Crystal	Space group	Case	Functional	Remark	Electron effective mass [m_e]	measured
ordered Sn0.5Si0.5O2	P2	+2.4% biaxial strain parallel to (100)	vdW-DF-cx	-	0.48	-
Ge4P2BrCl	-	sheet	DFT-LDA	-	0.46	-
double perovskite BiCuCs2Br6	-	-	GGA-PBEsol	-	0.28	-
Zn2SnMgO4	P-42m	[001] axis strained uniaxially by -1.6%	GGA-PBEsol	-	0.40	-
ordered Rb0.5Li0.5S	P3m1	-	PBE+D3	-	0.69	-
WO3	P4/nmm	-1% biaxial strain parallel to (001)	r2SCAN meta-GGA	doubtful	0.28	unstrained WO3 (P21/c): electron mass = 0.9 m_e (298 K, approximate value)
Ga4AlAs5	Cm	-2% uniaxial strain along [010]	GGA-PBE	-	0.03	-
Na2SiO3	Cmc21	+1.2% biaxial strain parallel to (010)	GGA-PBEsol	-	0.46	-
SnLiKN2	P-4m2	-1% biaxial strain parallel to (100)	GGA-PBEsol	-	0.20	-
ordered Hf0.5Zr0.5O2	Pc	at p = 12 GPa	GLLB-SC	doubtful	1.96	-
InSc3O6	Pm	at 4 GPa	GGA-PBE	-	0.53	-
SnS2	-	freestanding sheet, under an in-plane biaxial strain of +1%	PBE+D3	-	0.36	-
NaCuO	I4/mmm	-4.5% biaxial strain in the (100) plane, other dimensions held	GGA-PBE	-	0.60	-
MnNaF3	Pm-3m	-	GGA-PBE	not the ground state; doubtful: the gap is so narrow that the bands may be inverted	0.54	-
Ta2NiBa3O9	P-3m1	-	GGA-PBEsol	doubtful	1.22	-
Hf2SrPbO6	P4/mmm	-	GGA-PBE	doubtful	0.80	-
PbCdSeTe	P3m1	-	GGA-PBEsol	-	0.33	-
CuH2AsO4	Pna21	-	GGA-PBE	doubtful: the gap is so narrow that the bands may be inverted	0.53	-
ordered Mg0.25Cd0.25Zn0.5O	P3m1	-	GGA-PBEsol	-	0.14	-
SnSSe	-	freestanding sheet, uniaxially strained by -1.2% along a shortest lattice vector	GGA-PBEsol	-	0.33	-
In5AlP6	Cm	-3% uniaxial strain along [001], other dimensions held	GGA-PBEsol	-	0.09	-
HfZrGe2O8	C222	-	r2SCAN meta-GGA	-	0.55	-
HfAl2BaO6	R32	at p = 12 GPa	GGA-PBE	-	0.57	-
InScN2	P4/mmm	-	WC	-	0.10	-